First-principles data

r²SCAN+rVV10 predicts that HfW₂ (100) [Fd3̄m]/Sb₂S₃ (100) [Pnma] has a minimum interfacial distance of 2.33 Å and a dipole-induced potential shift at the interface of -0.72 eV.
r²SCAN+rVV10 with HSE06 band edges predicts that a film of CrO₂ (100) [P4₂/mnm] on TiO₂ (100) [P4₂/mnm] (remark: this method failed a lab check: a barrier's change between two metals on one substrate) has an E_c − E_F at the interface of 2.26 eV and an E_F − E_v at the interface of 1.11 eV.